Simulation summary

compound, case, theory, remark, shortest bond from adsorbate N to surface Ti [Å]
N2H4 adsorbed at the bare TiN(111) surface terminated by Ti atoms, "coverage 1.08 per nm², intact", vdW-DF2, "at best metastable, as a reacted form is lower in r2SCAN+rVV10", 2.31